| crystal | symmetry | case | method | remark | result |
|---|---|---|---|---|---|
| PtSr2O4 | No. 65 | - | PBEsol | doubtful | mean high-frequency relative permittivity 4.317; n_avg (long-wavelength limit, mean over directions) 2.078 |
| TiWS2Se2 | No. 160 | - | r2SCAN+rVV10 | - | formation energy -1.03 eV per atom |
| CdSnS3 | R-3 | - | LDA | doubtful: it includes the strain energy of another functional's geometry | formation energy -0.54 eV per atom |
| Ag4PdSr | No. 187 | - | r2SCAN | - | phonon contribution to the basal-plane electrical resistivity at 300 K 7.741 μΩ cm; ρ_ph(300 K) along c 5.612 μΩ cm; electron-phonon mass enhancement parameter λ 0.192; electron mean free path (EMFP) at 300 K 22.83 nm |
| AgNa2Au | No. 119 | - | LDA | doubtful: it includes the strain energy of another functional's geometry | E_mix (ref. AuAg3 and AuNa3, both I4/mmm) -16.66 meV/atom |
| MoZr4 | No. 87 | - | r2SCAN | - | volume per atom 21.5 Å³/atom |
| VAg3S3Se | No. 160 | - | r2SCAN+SOC | - | volume per atom 27.3 Å³/atom |
| zirconium orthogermanate | No. 65 | - | vdW-DF-cx | - | polycrystalline shear wave velocity 4.202 km/s; Debye temperature (elastic) 620.6 K |
| zinc metatitanate | No. 36 | uniaxial [010] strain of +1.5% | r2SCAN | - | maximum distance from O to its first-shell neighbors 2.144 angstrom; average strain perpendicular to the loading direction -0.370 % |
| ordered Cd0.2Zn0.8Te | No. 160 | - | r2SCAN+D4 | - | harmonic average of the effective mass of holes over crystal directions 0.316 m₀ |
| SnCu2O2 | No. 15 | in the Cu2PbO2 lattice | HSE06 | - | calculated bandgap energy 1.73 eV |
| Sc3Ru2Cd | P4/mmm | - | HSE06 | - | calculated bandgap energy 0.00 eV |
| MgGe2O5 | Cmcm | - | r2SCAN+D3(BJ)-ATM | - | volume per atom 10.5 Å³/atom |
| PbCdSTe | Cm | - | vdW-DF3-opt2 | - | volume per atom 27.0 Å³/atom |
| VMgCa2O4 | No. 65 | - | HISS | not the ground state | volume per atom 11.8 Å³/atom |
| Al3MnTiHf2 | No. 183 | - | PBEsol | - | density of states within about 0.2 eV of the Fermi energy 0.753 states/eV per atom; spin polarization near E_F 31.29 %; largest on-site spin moment 1.583 μ_B |